Calculated properties

Ni3Sb2Se2(103) slab (space group C2/m, #12), no spin by r2SCAN => E_surf 0.50 J/m²
NiInGe(0001) slab (space group R-3m, #166) by learned potential, on a structure that it relaxed and DFT didn't => MLIP adsorption energy E_ads of H at the MLIP-relaxed geometry 0.08 eV, adsorption energy E_ads of CO (structure optimized and energy computed with a machine-learning interatomic potential) -0.43 eV, difference in adsorption energies (H minus CO) from geometry optimisation with a machine-learned force field 0.50 eV
Na-doped ZnTe (10^19.4 cm⁻³) grown at 300 °C with an anion share of 1 by our DFT code (r2SCAN) (remark: in holes, at the solubility limit) => log₁₀ of the upper limit on doping in cm⁻³ 16.88
LiBa2MoO6 (space group Fm-3m) by r2SCAN+U => V/N 13.6 A^3/atom
polycrystalline Ag containing 0.6% Sc (grain size 42 nm, Σ5(310) boundaries) by our DFT code (PBE) with saddles => E_a of silver at the coverage reached on annealing 0.716 eV, solute concentration in the bulk of the grains 0.321 at%, segregation energy ΔE_seg -0.456 eV
InHf2TaO8 (space group C2/c, #15) by r2SCAN => heat of formation -3.18 eV/atom
Ru(0001), 100 °C by VASP (RPBE) => ε_d -1.31 eV, lowest swap energy with the first subsurface layer 0.00 eV, ν_C–O (on-top CO) 2000 cm^-1, T_des 471 K, fractional coverage of CO 0.68 ML
PtNbS2 (space group P-6m2), (10-12) surface by PBE => E_surf 0.92 J/m²